With OFR2, we obtain for C<sub>2</sub>H<sub>5</sub>N<sub>3</sub>S<sub>3</sub> in Cc, monoclinic a harmonic mean of the directional hole effective masses of 3.829 m₀.

With rVV10, we obtain for C<sub>6</sub>H<sub>6</sub>AlIO<sub>2</sub> in P-1, triclinic (at 0.5 GPa) an electron effective mass of 2.90 m₀.

With MACE-MPA-0 (machine-learned potential), we obtain for the barium cobalt nickel antimonide Ba<sub>2</sub>CoNiSb<sub>2</sub> in P-6m2, hexagonal (remark: without LO-TO splitting) a highest-frequency Γ mode without LO–TO splitting of 166 1/cm.

With r2SCAN meta-GGA, we obtain for CdSiAs2 in Pmn21 a theoretical energy band gap of 0.00 eV. As measured, CdSiAs2 (chalcopyrite, I-42d) has a band gap of 1.55 eV.

Calculations on the cesium nickel hydride Cs<sub>2</sub>NiH<sub>5</sub> in P4/mmm, tetragonal with r2SCAN meta-GGA yield a K<sub>0</sub> of 20 GPa.

With AK13, we obtain for GaInSSe in P3m1, trigonal a theoretical minimum direct band gap of 1.516 eV.

With r2SCAN meta-GGA, we obtain for TlInP2S6 in P21 a theoretical minimum direct band gap of 2.263 eV.

Calculations on the Co-Ag-Ni compound Co<sub>3</sub>AgNi<sub>4</sub> in P4/mmm, tetragonal with PBEsol+DMFT yield a highest long-lived on-site d-electron moment in the paramagnetic (PM) phase of 1.322 μB, a highest instantaneous on-site magnetic moment of the d electrons of 1.769 μB and a quasi-particle mass in units of the bare band mass of 2.975.

Calculations on GeMg<sub>2</sub>O<sub>6</sub>Sn<sub>3</sub> in Cm, monoclinic with MACE-MPA-0 (machine-learned potential) (remark: doubtful: it relaxed to a cell whose proportions differ from the given one's by over 8%) yield an enthalpy of formation of -1.74 eV per atom.

Calculations on Cs3RbGa4H4 in Pm with r2SCAN+D3(BJ) yield a theoretical energy band gap of 0.00 eV.

Calculations on scheelite-type PbWO4 in I41/a with HSEsol yield a theoretical minimum direct band gap of 4.553 eV. In the lab, it shows a band gap of 3.9 eV (scheelite).

With LAK, we obtain for Ta2W5 in C2/m (remark: doubtful: it includes the strain energy of another functional's geometry) an enthalpy of formation of -0.07 eV per atom.

Calculations on the nickel iron oxide NiFe<sub>3</sub>O<sub>6</sub> in Cmmm, orthorhombic (-3% uniaxial strain along [001]) with AM05 yield a theoretical energy band gap of 0.00 eV.

With DFT (PBEsol), we obtain for C<sub>5</sub>Si<sub>3</sub>TaZr in Cm, monoclinic a mean atomic volume of 12.1 Å3/atom.

Calculations on the cadmium lead zinc oxide CdPb<sub>2</sub>ZnO<sub>4</sub> in Imm2, orthorhombic (at 7.5 GPa) with r2SCAN meta-GGA yield a harmonic mean of the directional hole effective masses of 0.612 m₀.

Calculations on ε-Au<sub>3</sub>In (+0.75% biaxial strain in the (001) plane) with MACE-MPA-0 (machine-learned potential) yield a ΔE vs. the undeformed cell of 0.441 meV/atom and an average of the two in-plane principal stresses (tension taken as positive) of 0.491 GPa.